LDA run on YTaO4 (space group P-4m2, tetragonal) (remark: doubtful) finished: hole eff. mass (directional harmonic avg.) = 1.410 m_0
PET-OMat-S (machine-learned potential) run on Ga2Al3P3As2 (space group R3m, rhombohedral), +0.75% biaxial strain in the (0001) plane finished: cell volume per atom = 22.2 Å³ per atom